First-principles data

Crystal; Space group; Case; Method; Remark; Defect formation energy [eV]
Ga4Al2AsSb5; P1; neutral Ga-on-Al antisite (next to 4 Sb), 36-atom cell, from the pure elements; TM; doubtful: it includes the strain energy of another functional's geometry; -0.11
WPd2Ag; No. 123; neutral point defect v_Ag, 32-atom cell, from the pure elements; r2SCAN; -; 1.19
MgCd5S4Te2; No. 156; neutral point defect v_S (site 4 of 4), 36-atom cell, from the pure elements; PET-OMAD-S (machine-learned potential); -; 2.69
NiAgCu4Al2; No. 160; neutral point defect Al_Ag, 32-atom cell, from the pure elements; HSE06; doubtful: it includes the strain energy of another functional's geometry; -0.62
LuCuAl; No. 157; neutral point defect Al_Lu, 27-atom cell, from the pure elements; HSE06; doubtful: it includes the strain energy of another functional's geometry; 1.13
Mn2CoIn; No. 216; neutral point defect v_Mn (next to 4 Co and 4 Mn), 32-atom cell, from the pure elements; AM05; doubtful: it includes the strain energy of another functional's geometry; 1.99
La4YLuO9; No. 8; neutral point defect v_La (site 3 of 4), 30-atom cell, from the pure elements; r2SCAN; -; 13.21
MgPd6Zn5; Cmmm; neutral Mg-on-Zn antisite (site 3 of 3), 36-atom cell, from the pure elements; SevenNet-l3i5 (machine-learned potential); -; -0.43
GaAl5PAs5; No. 146; neutral point defect Al_As (site 2 of 3), 24-atom cell, from the pure elements; PBEsol; -; 3.32
La3Rh2AgIn3; P31m; neutral Rh-on-La antisite, 27-atom cell, from the pure elements; PBEsol; -; 2.58
SrSbO2Cl; No. 63; neutral point defect v_Sb, 30-atom cell, from the pure elements; r2SCAN; doubtful; 5.98
CaLa2Zn; Immm; neutral La-on-Zn antisite, 36-atom cell, from the pure elements; MACE-MPA-0 (machine-learned potential); doubtful; 1.30
Cu2MoSe4; No. 121; neutral point defect v_Cu, 35-atom cell, from the pure elements; HSE06; doubtful: it includes the strain energy of another functional's geometry; 1.84
Au2Zn3Sn2; No. 194; neutral point defect Au_i, 42-atom cell, from the pure elements; SevenNet-l3i5 (machine-learned potential); doubtful: a label or description may not fit the structure that was computed; 0.32
TiSn3S6Se2; C2; neutral S-on-Sn antisite (next to 4 S and 2 Se), 24-atom cell, from the pure elements; HSE06; doubtful: it includes the strain energy of another functional's geometry; 2.50
Na2AcBiSe4; No. 10; neutral point defect Na_Bi, 32-atom cell, from the pure elements; r2SCAN; -; 1.02
In4Ga3Sb7; I-4m2; neutral In vacancy (site 2 of 2), 28-atom cell, from the pure elements; PET-OMat-S (machine-learned potential); -; 2.03
Cu2MoTe4; I-4; neutral Te vacancy, 35-atom cell, from the pure elements; WC; doubtful: it includes the strain energy of another functional's geometry; 2.56
Sr2Mg4Sn3Bi; No. 115; neutral point defect Mg_Sn (5-fold site), 30-atom cell, from the pure elements; r2SCAN; -; 2.46
CrAlF6; No. 148; neutral point defect Cu_i, 32-atom cell, from the pure elements; PBEsol; -; 3.39
Ag2Te3Mo3O16; No. 5; neutral point defect Te_i, 24-atom cell, from the pure elements; r2SCAN; doubtful; 3.95
V12Al3Sn; No. 47; neutral point defect Va_V (site 1 of 5), 32-atom cell, from the pure elements; HSE06; doubtful: it includes the strain energy of another functional's geometry; 2.53
Ti3AgS6; No. 163; neutral point defect Ag_Ti (site 1 of 2), 40-atom cell, from the pure elements; r2SCAN+SOC; -; 5.62
RuFeP4; No. 10; neutral point defect Ru_Fe, 24-atom cell, from the pure elements; HSE06; doubtful: it includes the strain energy of another functional's geometry; -1.76
SrAuP; I-4m2; neutral P vacancy, 30-atom cell, from the pure elements; vdW-DF2; doubtful: it includes the strain energy of another functional's geometry; 0.97
CuPtSb; No. 216; neutral point defect v_Cu, 24-atom cell, from the pure elements; PET-OMAD-S (machine-learned potential); -; 0.36
Zn3Al2Zr3N8; No. 8; neutral point defect Al_Zr (site 1 of 2), 32-atom cell, from the pure elements; PBEsol; -; 1.84
YbCoIn5; No. 123; neutral point defect v_Co, 28-atom cell, from the pure elements; r2SCAN; -; 0.20
HfTiIr4Zn2; No. 123; neutral point defect v_Zn (site 1 of 2), 32-atom cell, from the pure elements; PBEsol; -; 2.28
FeCo2PtNi4; No. 99; neutral point defect Pt_Co, 32-atom cell, from the pure elements; r2SCAN; -; -0.17
Hf2Pt2InBi; No. 122; neutral point defect Bi_Pt, 24-atom cell, from the pure elements; LDA; doubtful: it includes the strain energy of another functional's geometry; 5.33
YSc3Al4N8; Cm; neutral O interstitial, 48-atom cell, from the pure elements; HSE06; doubtful: it includes the strain energy of another functional's geometry; -0.59